r2SCAN run on tetragonal Lu5W2N5 [I4/mmm, no. 139] finished: crystallographic density Dx = 13.16 g/cm3, ΔE vs. competing phases = 87 meV per atom, cohesive energy Ec = 6.76 eV atom⁻¹, D(EF) = 0.16 per eV per atom